Computed values

WRu₂Pt (Cmcm) by DFT (PBEsol) → vt (polycrystal) 3.384 km s⁻¹, θD^el 462.9 K
CrPd3Cu3 (P63/m), (0001) surface, 11.0 Å film by DFT (PBEsol) (remark: not the ground state) → work function 5.0 eV
Al4ZrSiO10 (Amm2) by HSE06 hybrid DFT → density ρ 3.969 g/cm^3, mean nearest-neighbour distance 1.822 angstrom, a 9.772 angstrom, unit cell dimension b 3.548 angstrom, c lattice constant 9.346 angstrom, mean interatomic distance between silicon and its 6 nearest neighbouring atoms 1.816 angstrom
HfZr₂MoC₄ (R3m), point defect W_{Mo}, 1 in 4 by r2SCAN meta-GGA (remark: doubtful: the cells may differ in a second way, such as a distortion that only some of them made, so their differences needn't come from the stated change) → energy of substitution -0.1 eV
ordered W₀.₅Mo₀.₅S₁.₅Se₀.₅, point defect Sb_{Se} in a sheet, 1 in 6 by rev-vdW-DF2 (remark: doubtful: it includes the strain energy of another functional's geometry) → energy of substitution 2.2 eV
NiCuTe (P4/nmm) by HSE03 → mean density of states in a window of roughly ±0.2 eV centred on EF 0.354 states/eV per atom
potassium difluorophosphate (Pnma), point defect Ge_{P}, 1 in 4 by HSE06 hybrid DFT (remark: doubtful: two programs disagree under PBEsol) → energy of substitution 5.2 eV
Sn₃Si₆C (Imm2), (010) face, 5.9 Å film by optB88-vdW → mean density of states in a window of roughly ±0.2 eV centred on EF 0.322 states/eV per atom
Au₂Al (Cmc2₁), point defect V_{Au}⁰ (9-fold site), 36-atom cell, Al-rich by PET-MAD-S 1.6 (machine-learned potential) → formation enthalpy 0.1 eV
CaYRh₄Sn₂ (P6̄m2), (112̄0) face, 6.7 Å film by r2SCAN meta-GGA → work function 3.8 eV
Ti₅B₂Se (I4/mcm) by DFT-LDA → mean density of states in a window of roughly ±0.4 eV centred on EF 1.064 states/eV per atom
TiHf2NbC4 (R3m), neutral C vacancy (next to 6 Hf), 32-atom cell by HSE06 hybrid DFT → mean density of states in a window of roughly ±0.4 eV centred on EF 0.188 states/eV per atom